Simulation summary

At the SevenNet-0 (machine-learned potential) level, CdHgZnS3 (#156) (-3.6% biaxial strain parallel to (0001), zero out-of-plane strain) shows an energy difference ΔE with respect to the unstrained lattice of 26.35 meV/atom and an average in-plane normal stress (+ tensile, − compressive) of -5.184 GPa. According to PET-MAD-S 1.6 (machine-learned potential), Al2S3 (R-3c) (-1.5% biaxial strain in the (0001) plane) has an energy difference ΔE with respect to the unstrained lattice of 5.688 meV/atom and an average in-plane normal stress (+ tensile, − compressive) of -3.567 GPa. At the PET-OMAD-S (machine-learned potential) level, stannite Ag2ZnSnS4 ((100) in-plane biaxial strain of +2.4%) shows an energy difference ΔE with respect to the unstrained lattice of 4.112 meV/atom and an average in-plane normal stress (+ tensile, − compressive) of 1.213 GPa. At the rigid-ion Morse (force field) level, Si2GeO6 (#21) (+2.25% biaxial strain parallel to (001), zero out-of-plane strain) shows an energy difference ΔE with respect to the unstrained lattice of 12.27 meV/atom and an average in-plane normal stress (+ tensile, − compressive) of 5.657 GPa. According to PET-OMAD-S (machine-learned potential), Y2ScNbO7 (#8) (+2.4% biaxial strain parallel to (010), zero out-of-plane strain) has an energy difference ΔE with respect to the unstrained lattice of 15.16 meV/atom and an average in-plane normal stress (+ tensile, − compressive) of 6.186 GPa. At the MACE-MPA-0 (machine-learned potential) level, FePtNi (P3m1) (+0.8% biaxial strain in the (11-20) plane) shows an energy difference ΔE with respect to the unstrained lattice of 1.748 meV/atom and an average in-plane normal stress (+ tensile, − compressive) of 2.638 GPa. According to DFT (PBE), ordered Cd0.5Zn0.5S0.5Se0.5 (#25) (-1.6% [001] uniaxial strain) has an energy difference ΔE with respect to the unstrained lattice of 0.814 meV/atom and a uniaxial normal stress (compression negative) of -0.586 GPa. According to CHGNet 0.3.0 (machine-learned potential), LaLuSc2O6 (#164) ((0001) in-plane biaxial strain of +1%) has an energy difference ΔE with respect to the unstrained lattice of 1.713 meV/atom and an average in-plane normal stress (+ tensile, − compressive) of 1.937 GPa. At the PET-OMat-S (machine-learned potential) level, FeCoB (#46) ((001) in-plane biaxial strain of -1%) shows an energy difference ΔE with respect to the unstrained lattice of 2.438 meV/atom and an average in-plane normal stress (+ tensile, − compressive) of -4.422 GPa. According to PBE+D3, CaIn2Si2 (#99) ((001) in-plane biaxial strain of +1%) has an energy difference ΔE with respect to the unstrained lattice of 1.613 meV/atom and an average in-plane normal stress (+ tensile, − compressive) of 0.943 GPa. According to DFT (r2SCAN), HfSiC2 (#186) ((10-10) in-plane biaxial strain of +0.5%) has an energy difference ΔE with respect to the unstrained lattice of 0.664 meV/atom and an average in-plane normal stress (+ tensile, − compressive) of 1.636 GPa. At the PET-OMAD-S (machine-learned potential) level, A15 Mo3Al (#223) ((001) in-plane biaxial strain of +1.2%) shows an energy difference ΔE with respect to the unstrained lattice of 6.541 meV/atom and an average in-plane normal stress (+ tensile, − compressive) of 5.741 GPa. According to PET-OMAD-S (machine-learned potential), TiRuTe (#216) ((111) in-plane biaxial strain of +1.5%) has an energy difference ΔE with respect to the unstrained lattice of 3.256 meV/atom and an average in-plane normal stress (+ tensile, − compressive) of 2.200 GPa. At the PET-OMat-S (machine-learned potential) level, NaLiNb2O6 (R3) (+1.5% shear strain between [0001] and [11-20]) shows an energy difference ΔE with respect to the unstrained lattice of 0.264 meV/atom and a shear stress component of 0.443 GPa. According to DFT (PBEsol), WMo2Si6 (#21) (-1.6% [001] uniaxial strain) has an energy difference ΔE with respect to the unstrained lattice of 4.251 meV/atom and a uniaxial normal stress (compression negative) of -6.393 GPa. At the DFT (r2SCAN) level, ZrNbCN (P4mm) (+3% uniaxial strain along [001]) (remark: doubtful) shows an energy difference ΔE with respect to the unstrained lattice of 15.27 meV/atom.